Computed values

AlInN2(010) (Pmc2_1) [wurtzite (10-10)] grown on Cu2HgSiSe4(110) (Pmn2_1)
functional: r²SCAN+rVV10 with HSE06 band edges
VBO (AlInN2 relative to Cu2HgSiSe4): -0.57 eV
CBO (AlInN2 relative to Cu2HgSiSe4): 0.90 eV